{"compound": "[Sn(HO2)(OH)5]²⁻ dianion in the aqueous phase", "system": "octahedral, singlet, ligand bound by 1 O, protonated at O; ligand, in any protonation state: peroxide", "method": "ωB97M-V/SMD//B3LYP-D4 with no outer waters", "intrinsic atomic orbital charge on Sn [e]": 1.90, "intrinsic atomic orbital charge on the HO2 ligand [e]": -0.78, "mean intrinsic atomic orbital charge per hydroxide ligand [e]": -0.62, "intrinsic atomic orbital charge on the most positive H [e]": 0.379}